Computed values

According to PBEsol on HSE06 geometries, a C atom occupying an O lattice site adjacent to a Zr atom occupying a Hf lattice site (CO–ZrHf) in monoclinic HfO2 (charge -1, spin 1/2, on the O site with 4 Hf at a mean 2.20 Å, about C1 symmetry, nucleus: O with 4 Hf at 2.15 to 2.23 Å, 2.68 Å from the atom with the most spin) (remark: this charge is never the stable one) has an isotropic ¹⁷O hyperfine coupling a of -9.20 MHz, an axial ¹⁷O hyperfine coupling b (A∥ = a + 2b) of -6.32 MHz, a quadrupole coupling eQVzz/h of ¹⁷O of -0.66 MHz and a net spin on the atom (in its Voronoi cell) of 0.042 electrons.
At the PBEsol on HSE06 geometries level, a Te atom occupying an O lattice site (TeO) in beta-Ga2O3 (charge +1, spin 1/2, on the O site with 3 Ga at a mean 1.91 Å, about Cs symmetry, nucleus: O with 3 Ga at 1.87 to 1.97 Å, 2.74 Å from the atom with the most spin, mean of 2 alike) (remark: this charge is never the stable one) shows an isotropic ¹⁷O hyperfine coupling a of -43.8 MHz, an axial ¹⁷O hyperfine coupling b (A∥ = a + 2b) of -16.2 MHz, a quadrupole coupling eQVzz/h of ¹⁷O of 4.62 MHz and a net spin on the atom (in its Voronoi cell) of 0.109 electrons.
According to HSE, a C atom occupying an Al lattice site adjacent to a Mg atom occupying an Al lattice site (CAl–MgAl) in corundum (Al2O3) (charge -1, spin 1/2, about C1 symmetry, nucleus: O with 1 C at 1.40 Å and 3 Al at 1.93 to 2.23 Å, 1.4 Å from the atom with the most spin) has an isotropic ¹⁷O hyperfine coupling a of -36.3 MHz, an axial ¹⁷O hyperfine coupling b (A∥ = a + 2b) of -12.1 MHz, a quadrupole coupling eQVzz/h of ¹⁷O of -9.42 MHz, a field-gradient asymmetry η of 0.24, a net spin on the atom (in its Voronoi cell) of 0.061 electrons and a net s spin on the atom (in its PAW sphere) of 0.004 electrons.
At the HSE level, a Ga atom occupying a Hf lattice site adjacent to the O vacancy (GaHf–VO) in ordered Hf0.5Zr0.5O2 (space group Pc) (polar orthorhombic phase, Hf and Zr in alternate (001) planes, charge +2, spin 1/2, on the O site with 2 Hf and 1 Zr at a mean 2.11 Å, about C1 symmetry, nucleus: O with 2 Hf at 2.01 to 2.21 Å and 1 Zr at 2.15 Å, 2.7 Å from the atom with the most spin) shows an isotropic ¹⁷O hyperfine coupling a of -5.97 MHz, an axial ¹⁷O hyperfine coupling b (A∥ = a + 2b) of -6.68 MHz, a quadrupole coupling eQVzz/h of ¹⁷O of 1.78 MHz, a field-gradient asymmetry η of 0.54, a net spin on the atom (in its Voronoi cell) of 0.036 electrons and a net s spin on the atom (in its PAW sphere) of 0.001 electrons.